Calculated properties

According to r²SCAN ΔSCF, fluorine at the oxygen position adjacent to zirconium at the scandium position (F_O–Zr_Sc) in cubic Sc2O3 [Ia-3] (charge -2, on the Sc site with 6 O at 2.08 to 2.16 Å, atom: F with 3 Sc at 2.15 to 2.28 Å, 1 Zr at 2.62 Å and 4 O at 2.68 to 2.77 Å, part of the defect) (remark: such values missed their lab check, which had only other elements) has a F 1s core-level binding energy shift relative to substitutional F on the O site in charge state +1 of -1.33 eV, an initial-state contribution to the F 1s core-level shift relative to substitutional F on the O site in charge state +1 of -1.08 eV and a core-hole screening contribution to the F 1s binding-energy shift with respect to substitutional F_O with charge +1 of -0.25 eV. At the HSE06 on r²SCAN geometries level, an O atom (bonded to 3 In at 2.06 to 2.09 Å) (the higher in coupling of 2 such) in a-InGaO (In:Ga = 3:1) (pristine structure from quench run 7) (remark: such values missed their lab check; a learned potential made the glass) shows a C_Q (e²qQ/h) of ¹⁷O of 5.76 MHz. According to r²SCAN+rVV10//rev-vdW-DF2, RhF2 adsorbed on Al/Rh-terminated RhAl(110) precovered with 5.9 Al(CH3) per nm² (1.01 nm² cell) (remark: the same calculation in rev-vdW-DF2 missed its lab check on clean surfaces; the layer rearranges into a higher form than its reference, and a lower one may exist) has a ΔE_f (vs. Rh(s), HF(g), H2(g)) of 0.15 eV and an adsorption energy penalty vs. the clean surface (positive = weaker binding) of 0.54 eV. According to PBEsol on r²SCAN+rVV10 geometries, a free-standing (001) slab of antipolar orthorhombic (Pbca) HfO2 with 6 cation layers (Al one cation layer below the outermost, 2 Al-for-Hf substitution and 1 missing O per 52 Å² cell, nothing adsorbed, axes of the 10.0 × 5.2 × 5.0 Å cell) (remark: not checked against measurements; includes a move of the O vacancy to the surface) has an E_sol(Al) w.r.t. α-Al₂O₃ and monoclinic HfO2 of 0.475 eV per Al and a vacuum-level offset of the doped film minus that of the undoped film (dopant-side face relative to the opposite face) of 0.99 eV. According to r²SCAN-D4/SMD//B3LYP-D4, the formation of GeH4 and GeF(OH)3 from H2O and GeF(OH)2(GeH3) in aqueous solution (undissociated species, c = 1 mol/L, pure H2O as implicit solvent only) (remark: checked against only a few measurements) has a change in Gibbs energy on reaction at 25 °C of -2.2 kJ/mol. At the HSE level, ruthenium at the silicon position (Ru_Si) in ZrSiO4 [I41/amd] shows a ZPL (h⁺ capture at q = -1) of 3.67 eV, a relaxation energy for hole capture in charge state -1 of 0.97 eV, an average phonon energy ⟨ħω⟩ for hole trapping at a defect of charge -1 of 83 meV, a lower limit of the Huang-Rhys parameter for hole capture at q = -1 of 11.6, a classical hole capture barrier (q = -1) of 1.89 eV and a peak photon energy emitted if hole capture by the -1 charge state is radiative of 2.70 eV. According to r²SCAN, the V_Ta–C complex in TaN [P-62m] (most stable of the inequivalent Ta sites, C next to 1 N, N host atoms shifted off their sites) has a minimum C-N distance of 1.35 Å, a distance from C to the nearest ideal N lattice site (vacant) of 0.24 Å and a separation between the carbon atom and the closest vacant tantalum lattice site of 1.8 Å. According to PBEsol on r²SCAN geometries, the Al recoil in AlAs [F-43m] (one simulation of a primary knock-on atom with 4 bonds to arsenic, 0 K cell of 144 atoms, launched with 24.8 eV roughly 3° off [100] and 53° from head-on toward a bonded neighbor, launch line passing 1.8 Å from the arsenic atom 4.3 Å ahead) (remark: not checked against measurements) has a total formation energy of the relaxed residual defects of 5.53 eV. According to ωB97M-V/SMD//B3LYP-D4, the second saddle point on the path by which F⁻ cleaves the Si–O bond of the SiO2 model compound SiF3-OSiH3 in water (1 further explicit water, etchant at 1 mol/L, associative path; at this point: Si-F forms and H transfer) has a Si–O(leaving group) Wiberg bond index of 0.66, a central Si atomic charge (IAO) of 2.00 e, an IAO atomic charge on the departing O atom of -1.04 e and a WBI of the forming Si–F bond of 0.17. At the RPBE at r²SCAN's lattice level, yttrium at the aluminum position adjacent to a nitrogen self-interstitial (Y_Al–N_i) in AlN (charge -1, Cs symmetry, local vibrational mode: the highest of 2) shows a harmonic frequency of 1112 cm-1. According to HSE, fluorine at the oxygen position adjacent to germanium at the aluminum position (F_O–Ge_Al) in alpha-Al2O3 (+1 charge state, S = 1/2, symmetry close to C1) (remark: this charge is never the stable one) has a N↑ − N↓ summed over all Al atoms of 0.01 electrons, a N↑ − N↓ summed over all F atoms of 0.09 electrons, a N↑ − N↓ summed over all Ge atoms of 0.45 electrons and a N↑ − N↓ summed over all O atoms of 0.45 electrons. According to r²SCAN, Na on Ta's site in amorphous Ta4N (mean over sites) (remark: not checked against measurements; a learned potential made the glass; only 1 site gave a value; sites were chosen for an easy hop of the host's atom) has an E_b(solute–V_Ta), neighbouring pair, positive for attraction of -0.13 eV, a vacancy-mediated migration barrier into an adjacent Ta vacancy of 0.17 eV and a relative activation energy for vacancy hopping vs Ta (barrier difference less binding) of -1.26 eV. At the r²SCAN+rVV10//rev-vdW-DF2 level, the dissociation of adsorbed SiCl into adsorbed Cl and Si on Rh(100) (remark: not checked against measurements) shows a reaction energy with each species adsorbed separately of -0.38 eV. According to PBEsol ΔSCF on r²SCAN+rVV10 geometries, an S atom (in CH3S; bonded to C, and to 2 Zr of the surface; accepting an H bond from O) of reacted MeSH (split into CH3S (on Zr) and H (on O)) on bare monoclinic ZrO2(-111) (coverage 0.75 per nm²) (remark: its lab check passed, but had no case like this; other products may be lower) has a S 2p3/2 BE (vs. E_vac of the adsorbate-free surface, one-point calibration to experiment) of 166.81 eV. According to r²SCAN+rVV10//rev-vdW-DF2, the reaction H2O2* → 2 OH* on Ir(111) precovered with 1.9 (MeCp) per nm² (1.61 nm² of surface per periodic cell) (remark: the same calculation in rev-vdW-DF2 missed its lab check on clean surfaces' barriers; no saddle was found on the path; the clean surface's cell may differ in width) has an E_max(covered) − E_max(clean) along the proposed path, each referenced to the gas of -0.11 eV. According to HSE06 ΔSCF on r²SCAN+rVV10 geometries, an F atom (bonded to Ge of the surface; 0.1 Å above the adsorbate-free surface's top heavy atom) of reacted ClF3 (split into ClF (on H) and 2 × F (on Ge)) on (2×1)-reconstructed Ge(100) surface with each dimer atom capped by one H (coverage 0.78 × 10¹⁴ cm⁻²) (remark: other products may be lower) has a F 1s BE (vs. E_vac of the adsorbate-free surface, one-point calibration to experiment) of 688.57 eV. At the r²SCAN+rVV10//rev-vdW-DF2 level, *CH3CH2OH → *CH3CH2O + *H on Mo(110) predosed with oxygen to 10.7 atoms nm⁻² (1.12 nm² of surface per periodic cell) (remark: not checked against measurements; the layer rearranges into a lower form than its reference; the layer has a lower arrangement that the search missed) shows a reaction energy with each species adsorbed separately of -1.28 eV. According to ωB97M-V/C-PCM//B3LYP-D4, the tin silicate model compound SiF3-OSn(OH)3 undergoing Si–O cleavage by HF combined with H3O⁺ in aqueous medium (associative mechanism, 3 additional explicit waters, preformed etchant complex at 1 mol/L) (remark: this method missed its lab check; includes the metal's uptake of water; the metal may hold too few waters; forms with a further bridge, which can be much lower, were left out) has a Gibbs free energy of the third intermediate (adduct) relative to the separated reactants at 25 °C of -64.3 kJ/mol, a ΔG‡ of TS4 measured from the separated reactants at 25 °C (Si–O scission and H transfer) of -34.8 kJ/mol and a G(product complex) − G(separated reactants) at 25 °C of -44.2 kJ/mol. At the LAK ΔSCF on r²SCAN geometries level, a Ga atom (neighbours O at 1.84, 1.85, 2.06 and 2.09 Å; H at 1.60 Å; nearest metal Zn at 2.98 Å; 1.6 Å from the defect) at an O vacancy holding one H (charge -1; as H on metal; the missing O was bonded to 3 In and 1 Ga; nearest metals Ga at 2.0 Å, In at 2.3 Å, In at 2.3 Å, In at 2.4 Å and Ga at 2.8 Å) in amorphous In-Ga-Zn oxide (In:Ga:Zn = 2:3:1) (remark: not checked against measurements; a learned potential made the glass; it may ionize in a larger cell; metals trap two of the electrons, and in HSE06 such forms are almost never as stable as charge +1; includes a lasting rearrangement of the glass; without the cell's charged background, about 0.2 eV higher per unit of positive charge) shows a Ga 2p core-level binding energy shift relative to the Ga average in the defect-free film of -0.44 eV. According to RPBE on r²SCAN geometries, an additional palladium atom in the amorphous Ru50Ti50 matrix (starting positions at the largest voids, after relaxation, mean over sites) (remark: not checked against measurements; a learned potential made the glass) has a solution energy relative to bulk Pd of -0.22 eV and a saddle-point solution energy of the lowest-barrier hop vs. bulk Pd of 0.90 eV. According to HISS, a titanium vacancy (V_Ti) in antiferrodistortive SrTiO3 (net spin moment: 0 μB for charge -2, 1 μB for charge -3, metastable defect configuration for charge -2) (remark: one charge is never the lowest (negative U); one vibration describes it poorly; depends on the cell's size; may include a distortion of the host itself; from an extrapolated curve; such values missed their lab check) has a Huang–Rhys factor in charge state -2, starting from the geometry of charge state -3 of 56 and a Huang–Rhys factor in charge state -3, starting from the geometry of charge state -2 of 160. According to HSE, a P vacancy with added F near the interface of pseudomorphic In0.5Ga0.5As on InP(001) (2.3 Å into the InP from interface 1) (remark: one site in one model; includes a wider rearrangement of the stack; not checked against measurements) has a binding energy (positive if bound) relative to interstitial F 6.4 Å into the InP (Fermi level at the CBM of In0.5Ga0.5As) of 1.65 eV. At the rev-vdW-DF2//r²SCAN+rVV10 level, the etch step (*O)SiF3 + HCl(g) + NH3(g) → *OH + NH3(g) + SiClF3(g) (HCl breaking the last Si-O back bond, with NH3 as the proton's relay; once the site has reacted with 2 HF) on amorphous SiO2 with a surface OH density of 4.1 nm⁻² (scission of the 1.60 Å bond at the Si with starting bonds Si-F 1.56, 1.57, 1.57 Å and Si-O 1.60 Å, in-plane cell area 1.45 nm²) (remark: r2SCAN+rVV10 missed its lab check on barriers; a barrierless path may exist; a higher saddle may lie on the way; one patch of a glass that a learned potential made; one site of one small amorphous model; the saddle covers only a later part of the step; the surface is metastable, as it has a lower form) shows a barrier height relative to the separated reactants of -0.47 eV. At the HISS level, the complex of F with a Ge dangling bond (three Ge neighbors) in the vicinity of the Ge(001)/GeO2 interface (1.5 Å from interface 2 on the Ge side) (remark: one site in one model; the site was built around H, so may be tight; a lower structure may be missing; not checked against measurements) shows a fluorine binding energy (positive when bound, relative to the free atom) for a charge-conserving reaction at q = 0 of 4.66 eV, a BE relative to gas-phase atomic F (E_F − E_V = 0 in Ge, positive = favorable binding) of 4.66 eV, an energy gained on binding a free fluorine atom when the Fermi level lies at germanium mid-gap of 4.47 eV and a BE relative to gas-phase atomic F (E_C − E_F = 0 in Ge, positive = favorable binding) of 4.01 eV.